DFT results

Task: estimate the HSE06 result for a substitutional As dopant complexed with a substitutional Se dopant (AsSi–SeSi) in diamond cubic elemental silicon [Fd-3m].
Answer: (+/0) level relative to the valence band maximum 0.99 eV and (+/0) level's depth below the conduction band minimum 0.15 eV